DFT-r2SCAN run on OsCaBaO6 (P3) finished: ω_max(Γ) of the simulation cell = 807.8 1/cm, ΔE_mix vs. P-3 Ca2OsO6 and P-3 Ba2OsO6 = 43.18 meV atom⁻¹
DFT-PBEsol run on AgPdO2 (Pmmm) finished: DOS within ~0.4 eV of E_F = 0.413 states/eV per atom